Computed values

amorphous InGaO_x (In/Ga = 1/2), O atom (of those within 4 Å) whose 1s level changes most at an O vacancy (charge +2) / r²SCAN with half a core hole (remark: such values missed their lab check; a learned potential made the glass; some sites include a lasting rearrangement of the glass) / defect-induced shift of the O K-edge XAS onset for the same atom (highest of 37 sites): 0.81 eV / 1σ dispersion of the change in onset position of the oxygen K absorption edge over 37 sites: 0.52 eV / average defect-induced shift in the absorption onset of the O K edge, same atom with and without the defect, for the 8 absorbing sites bonded to 3 Ga: 0.24 eV / chemical shift of the O K-edge NEXAFS onset from the same atom's defect-free value, mean across the 5 sites with 2 In and 1 Ga in the first coordination shell: -0.35 eV / chemical shift of the O K-edge NEXAFS onset from the same atom's defect-free value, mean across the 6 sites with 2 In and 2 Ga in the first coordination shell: 0.14 eV / chemical shift of the O K-edge NEXAFS onset from the same atom's defect-free value, mean across the 16 sites with 1 In and 2 Ga in the first coordination shell: -0.03 eV